1. Eu3FeO6 in Cmc2_1, No. 36: r²SCAN+U net magnetization 1.30 μB/atom